Cs2AgCrCl6 in P-3m1, No. 164 by PET-OMat-S (machine-learned potential) (remark: without LO-TO splitting) -> highest-frequency Γ mode without LO–TO splitting 292 cm⁻¹